Simulation summary

compound & system & functional & remark & diagonal component of the surface stress tensor along the 3.77 Å cell edge (tension positive) [N/m] & surface stress perpendicular to the 3.77 Å cell edge (tensile positive) [N/m] & shear surface stress along the 3.77 Å cell edge (absolute value) [N/m] \\
\hline
free-standing slab model of the anatase (I41/amd) TiO2 (001) surface containing 6 cation layers & adsorbate-free & r²SCAN+rVV10 & not checked against measurements & -1.40 & 6.82 & 0.01 \\